First-principles data

| Formula | Symmetry | System | Functional | Remark | Result |
|---|---|---|---|---|---|
| Sc$_5$Ge$_3$ | No. 193 | +3% biaxial strain in the (0001) plane, other dimensions held | HSE06 | doubtful: the average over energy may be far from the value at the Fermi level itself, and can even change the other way | electronic density of states near the Fermi level (within about 0.4 eV) 0.455 states/eV per atom |
| Al$_5$InP$_5$Sb | No. 8 | - | HSE06 | - | calculated electronic band gap 1.46 eV |